DFT results

Calculations on Fr2WI6 (Fm-3m) with r2SCAN+U+rVV10 yield an average Bader volume of Fr of 42.9 Å^3, an average Bader volume of W of 16.6 Å^3 and an average Bader volume of I of 47.0 Å^3.
Calculations on C17H13F5N2O2 (P-1) with r2SCAN+rVV10 yield an average Bader volume of C of 8.7 Å^3, an average Bader volume of H of 5.6 Å^3, an average Bader volume of O of 17.3 Å^3, an average Bader volume of N of 13.6 Å^3 and an average Bader volume of F of 14.9 Å^3.
With r2SCAN+U, we obtain for Tl2CuCoF6 (I4/mmm) an average Bader volume of Tl of 24.0 Å^3, an average Bader volume of Cu of 8.9 Å^3, an average Bader volume of Co of 9.1 Å^3 and an average Bader volume of F of 12.4 Å^3.
Calculations on PdIrCa2P2 (Pmc2_1) with r²SCAN yield an average Bader volume of Ca of 13.3 Å^3, an average Bader volume of Ir of 24.9 Å^3, an average Bader volume of Pd of 22.8 Å^3 and an average Bader volume of P of 21.6 Å^3.
Calculations on DyPt3B (P4mm) with r²SCAN yield an average Bader volume of Dy of 14.4 Å^3, an average Bader volume of Pt of 19.3 Å^3 and an average Bader volume of B of 6.5 Å^3.
Calculations on Zn2ScY (Fm-3m) with r²SCAN yield an average Bader volume of Y of 16.6 Å^3, an average Bader volume of Sc of 13.2 Å^3 and an average Bader volume of Zn of 26.2 Å^3.
With r2SCAN+rVV10, we obtain for SbS24Cl3 (R3m) an average Bader volume of Sb of 23.6 Å^3, an average Bader volume of S of 25.2 Å^3 and an average Bader volume of Cl of 33.2 Å^3.
With r2SCAN+rVV10, we obtain for Na2CaNpSe4 (P2/m) an average Bader volume of Na of 9.6 Å^3, an average Bader volume of Ca of 13.6 Å^3, an average Bader volume of Np of 20.3 Å^3 and an average Bader volume of Se of 38.1 Å^3.
With r²SCAN, we obtain for Sn6GaIn8 (R-3) an average Bader volume of In of 27.0 Å^3, an average Bader volume of Ga of 19.6 Å^3 and an average Bader volume of Sn of 29.6 Å^3.
Calculations on In2PtIr (P4/mmm) with r²SCAN yield an average Bader volume of Ir of 19.8 Å^3, an average Bader volume of Pt of 20.4 Å^3 and an average Bader volume of In of 14.2 Å^3.
Calculations on MoVNbTi (F-43m) with r²SCAN yield an average Bader volume of Ti of 11.1 Å^3, an average Bader volume of Nb of 17.6 Å^3, an average Bader volume of V of 14.0 Å^3 and an average Bader volume of Mo of 22.2 Å^3.
Calculations on Sn3Mg5Ba2 (Ibam) with r²SCAN yield an average Bader volume of Ba of 30.7 Å^3, an average Bader volume of Mg of 14.8 Å^3 and an average Bader volume of Sn of 54.1 Å^3.